Computed values

compound  system  theory  remark  maximum of the total ionization cross section σ_ion(E) for electron collisions [Å²]  electron ionization (EI) cross-section peak energy [eV]
gaseous SnMe(OH)3  name: trihydroxo(methyl)tin  binary-encounter-Bethe (BEB) theory on Hartree-Fock orbitals with an ωB97M-V threshold  not checked against measurements  11.1  86